Calculated properties

When Al8C2S5O3 (P1, triclinic) is calculated with MACE-MPA-0 (machine-learned potential) (remark: doubtful: the cell and its end members may not have kept one structure), the Al4CO4–Al4CS4 mixing energy (Cmc21 endmembers as reference) is 78.64 meV per atom.